Computed values

InSiP2N5 (space group P212121) by r²SCAN with independent particles and HSE06's gap -> ion-clamped dielectric constant within the independent-particle approximation (IPA) 5.32, Abbe value 15.3, spread in the absorption edge across light polarizations 0.45 eV, theoretical maximum solar cell efficiency for a film 500 nm thick 3.2 %, α(589 nm) 0.00 per μm
Rb₂PtCl₄ (space group P4/mmm) by r²SCAN+rVV10 with independent particles and HSE06's gap -> ion-clamped dielectric constant within the independent-particle approximation (IPA) 2.93, Abbe value 34.9, spread in the absorption edge across light polarizations 0.42 eV, theoretical maximum solar cell efficiency for a film 500 nm thick 0.0 %, α(589 nm) 0.00 per μm
RbAuI₃ (space group C2/m) by r²SCAN+rVV10 with independent particles and HSE06's gap -> ion-clamped dielectric constant within the independent-particle approximation (IPA) 8.93, spread in the absorption edge across light polarizations 0.54 eV
cubic CaTa₂O₆ by r²SCAN with independent particles and G0W0's gap -> ion-clamped dielectric constant within the independent-particle approximation (IPA) 4.29, Abbe value 27.7, spread in the absorption edge across light polarizations 0.00 eV, α(285 nm) 0.00 per μm
CdSnAsP (space group I2₁2₁2₁) by r²SCAN+rVV10 with independent particles and r²SCAN+rVV10's gap -> ion-clamped dielectric constant within the independent-particle approximation (IPA) 12.72, spread in the absorption edge across light polarizations 0.18 eV
Sn₂SeI₂ (space group R3̄m) by r²SCAN+rVV10 with independent particles and r²SCAN+rVV10's gap -> ion-clamped dielectric constant within the independent-particle approximation (IPA) 11.95, spread in the absorption edge across light polarizations 0.34 eV
MgCdSn₂P₄ (space group I4̄) by r²SCAN with independent particles and r²SCAN's gap -> ion-clamped dielectric constant within the independent-particle approximation (IPA) 9.60, spread in the absorption edge across light polarizations 0.06 eV
SrSeBr (space group P2₁/c) by an independent-particle absorption spectrum (r²SCAN, shifted to HSE06's gap) -> ion-clamped dielectric constant within the independent-particle approximation (IPA) 6.53, independent-particle birefringence Δn in the long-wavelength limit 0.828, index of refraction n(λ → ∞) at the independent-particle level 2.56, calculated blueshift of the optical absorption onset from the electronic band gap 0.49 eV
SiBr₂Cl₄ (space group P1) by r²SCAN+rVV10 with independent particles and HSE06's gap -> ion-clamped dielectric constant within the independent-particle approximation (IPA) 3.66, theoretical maximum solar cell efficiency for a film 500 nm thick 16.6 %, α(589 nm) 0.00 per μm
beta-K2Te2 (space group P63/mmc) by r²SCAN+rVV10 with independent particles and HSE06's gap -> ion-clamped dielectric constant within the independent-particle approximation (IPA) 4.79, spread in the absorption edge across light polarizations 0.40 eV, theoretical maximum solar cell efficiency for a film 30 nm thick 8.5 %, α(589 nm) 3.46 per μm
Ag₂BeGeTe₄ (space group I4̄), gap: HSE06, wavelength: 589, thickness: 500 by r²SCAN+rVV10 with independent particles and HSE06's gap -> ion-clamped dielectric constant within the independent-particle approximation (IPA) 10.35
ZnSnTe5 (space group I-4), gap: own, wavelength: 589, thickness: 500 by r²SCAN+rVV10 with independent particles and r²SCAN+rVV10's gap -> ion-clamped dielectric constant within the independent-particle approximation (IPA) 15.44